{"compound": "tetragonal perovskite NO2SrTa", "system": "(103) facet", "method": "DFT (r2SCAN)", "surface energy [J/m2]": 1.42}
{"compound": "Ta3W2SiB2", "space_group": "I4cm", "system": "(001) surface", "method": "DFT (r2SCAN)", "surface energy [J/m2]": 3.18}
{"compound": "B2FeMn", "space_group": "I4_1md, No. 109", "system": "(114) facet", "method": "DFT (r2SCAN)", "surface energy [J/m2]": 2.54}
{"compound": "Ni2Ta3Th", "space_group": "P6/mmm, No. 191", "system": "(11-20) facet, no spin", "method": "DFT (r2SCAN)", "surface energy [J/m2]": 2.14}
{"compound": "Be3Ir4Si", "space_group": "I4/mmm, No. 139", "system": "(114) facet", "method": "DFT (r2SCAN)", "surface energy [J/m2]": 2.70}
{"compound": "GaIn4N5", "space_group": "Cmc2_1, No. 36", "system": "(530) facet", "method": "DFT (r2SCAN)", "surface energy [J/m2]": 1.56}
{"compound": "BaNb4O11", "space_group": "P6_322, No. 182", "system": "(11-20) facet", "method": "DFT (r2SCAN)", "remark": "perhaps lowered by a distortion", "surface energy [J/m2]": 0.87}
{"compound": "CdHg4O16PbSn3Zn3", "space_group": "P2, No. 3", "system": "(100) facet", "method": "DFT (r2SCAN)", "surface energy [J/m2]": 1.03}
{"compound": "AlLaO6ScY", "space_group": "P2_1, No. 4", "system": "(112) facet", "method": "DFT (r2SCAN)", "surface energy [J/m2]": 1.40}
{"compound": "AlCuS7Si2Sr", "space_group": "P3_1, No. 144", "system": "(01-13) facet", "method": "DFT (r2SCAN)", "remark": "may be polar", "surface energy [J/m2]": 0.44}
{"compound": "Ti3P", "space_group": "I-4", "system": "(121) surface", "method": "DFT (r2SCAN)", "surface energy [J/m2]": 2.29}
{"compound": "In2NSc6", "space_group": "Fm-3m, No. 225", "system": "(100) facet", "method": "DFT (r2SCAN)", "surface energy [J/m2]": 1.30}
{"compound": "HfRe3CoIr3", "space_group": "P-6m2", "system": "(0001) surface", "method": "DFT (r2SCAN)", "surface energy [J/m2]": 2.12}
{"compound": "AlBeCuS7Si2", "space_group": "P6_1, No. 169", "system": "(10-11) facet", "method": "DFT (r2SCAN)", "remark": "may be polar", "surface energy [J/m2]": 0.46}
{"compound": "Be4Ni4RhSi", "space_group": "P4/m, No. 83", "system": "(121) facet, no spin", "method": "DFT (r2SCAN)", "surface energy [J/m2]": 2.12}
{"compound": "CuInTe3Ti", "space_group": "P2_1/m, No. 11", "system": "(100) facet", "method": "DFT (r2SCAN)", "surface energy [J/m2]": 0.18}
{"compound": "In5Mg3N5S5Zn2", "space_group": "Pmc2_1, No. 26", "system": "(100) facet", "method": "DFT (r2SCAN)", "surface energy [J/m2]": 0.53}
{"compound": "AlOs2Ta5Zr4", "space_group": "Amm2, No. 38", "system": "(001) facet", "method": "DFT (r2SCAN)", "surface energy [J/m2]": 2.27}
{"compound": "GaHf6NiSb", "space_group": "P-6, No. 174", "system": "(12-31) facet, no spin", "method": "DFT (r2SCAN)", "surface energy [J/m2]": 1.97}
{"compound": "Be2OsRe3Zr3", "space_group": "P4_322, No. 95", "system": "(102) facet", "method": "DFT (r2SCAN)", "surface energy [J/m2]": 2.75}
{"compound": "Ir2Mg2Ta", "space_group": "I4/mmm, No. 139", "system": "(001) facet", "method": "DFT (r2SCAN)", "surface energy [J/m2]": 0.60}
{"compound": "B6GaTa2Zr2", "space_group": "P3m1, No. 156", "system": "(01-14) facet", "method": "DFT (r2SCAN)", "surface energy [J/m2]": 2.44}
{"compound": "PZr3", "space_group": "Pnma, No. 62", "system": "(101) facet", "method": "DFT-PBEsol", "surface energy [J/m2]": 1.96}
{"compound": "O6Sc2Sr3", "space_group": "I4/mmm, No. 139", "system": "(001) facet", "method": "DFT (r2SCAN)", "surface energy [J/m2]": 0.85}